formula & system & method & remark & result \\
\hline
aqueous Si-Sn scission with HF$_{2}$⁻ as the etching species (SiH$_{2}$(OH)-SnH$_{3}$ cluster for SiGeSn) & plus 3 explicit H2O, etchant conc. 1 M, proceeding associatively & ωB97M-V/SMD//B3LYP-D4 & this method missed its lab check; in ωB97M-V/SMD it lies below a neighboring minimum, so is no barrier from that side & Gibbs energy of the second transition state relative to the separated reactants (Si-Sn breaks, 25 °C) 24.3 kJ/mol; Gibbs energy of the fourth transition state relative to the separated reactants (H transfer, 25 °C) -12.1 kJ/mol \\
the aqueous cleavage of the Si-N bond of SiF3-NHSiH3 (a cluster model of silicon nitride) by NH2O⁻ & 3 further explicit waters, etchant at 1 mol/L, associative path & r²SCAN-D4/SMD//B3LYP-D4 & this method missed its lab check & Gibbs energy of the second transition state relative to the separated reactants (Si-O forms, 25 °C) -16.2 kJ/mol \\
B–O bond cleavage in BF$_{2}$-OSi(OH)$_{3}$ (a borosilicate glass cluster model) by H$_{3}$PO$_{4}$ in aqueous solution & plus 3 explicit H2O, etchant conc. 1 M, proceeding associatively & PBE0-D3(BJ)/SMD//B3LYP-D4 & this method missed its lab check; no saddle was found, so a constrained structure stands in for it & Gibbs energy of the second transition state relative to the separated reactants (B-O breaks and H transfer, 25 °C) 36.7 kJ/mol \\
the aqueous cleavage of the Sn-O bond of Sn(CH3)(OH)2-OSn(OH)2CH3 (a cluster model of a tin-oxo resist) by oxalic acid & 3 further explicit waters, etchant at 1 mol/L, a path on which the metal first binds the new group & LC-ωPBE-D3(BJ)/SMD//B3LYP-D4 & this method missed its lab check; the vibrations don't confirm a saddle; includes the metal's uptake of water; the metal may hold too few waters; forms with a further bridge, which can be much lower, were left out & Gibbs energy of the second transition state relative to the separated reactants (Sn-O forms, 25 °C) -37.2 kJ/mol \\
aqueous Mo-O scission with HBr as the etching species (MoO$_{2}$(OH)-OMoO$_{2}$OH cluster for MoO$_{3}$) & microsolvated by 3 additional H2O, c(preassociated etchant) = 1 mol/L, entering ligand first adds to the metal center & PBE0-D3(BJ)/SMD//B3LYP-D4 & this method missed its lab check; the vibrations don't confirm a saddle; includes the metal's uptake of water; the metal may hold too few waters; forms with a further bridge, which can be much lower, were left out & Gibbs energy of the second transition state relative to the separated reactants (Mo-O breaks, 25 °C) 55.9 kJ/mol \\
the aqueous cleavage of the Si-Br bond of Si(SiH3)3-Br (a cluster model of silicon after a halogen's etch) by HF2⁻ & 1 further explicit water, etchant at 1 mol/L, associative path & ωB97M-V/SMD//B3LYP-D4 & this method missed its lab check; no saddle was found, so a constrained structure stands in for it; with so few waters the separated reactants lie too high, so the etchant seems too reactive & Gibbs energy of the second transition state relative to the separated reactants (Si-Br breaks, 25 °C) -14.8 kJ/mol \\
hydrolytic cleavage of the germanium–oxygen bond of the GeO$_{2}$ model compound Ge(OH)$_{3}$-OGe(OH)$_{3}$ by H2O in an aqueous medium & associative reaction in pure water with 2 more waters included explicitly & LC-ωPBE-D3(BJ)/SMD//B3LYP-D4 & this method missed its lab check; in ωB97M-V/SMD it lies below a neighboring minimum, so is no barrier from that side & Gibbs energy of the second transition state relative to the separated reactants (2 H transfers, 25 °C) 59.3 kJ/mol; Gibbs energy of the third transition state relative to the separated reactants (Ge-O breaks and 2 H transfers, 25 °C) 60.9 kJ/mol \\
aqueous Ge-O scission with HF$_{2}$⁻ as the etching species (Ge(OH)$_{3}$-OGe(OH)$_{3}$ cluster for GeO$_{2}$) & plus 4 explicit H2O, etchant conc. 1 M, proceeding associatively & LC-ωPBE-D3(BJ)/SMD//B3LYP-D4 & this method missed its lab check; in ωB97M-V/SMD it lies below a neighboring minimum, so is no barrier from that side & Gibbs energy of the second transition state relative to the separated reactants (H transfer, 25 °C) 9.6 kJ/mol \\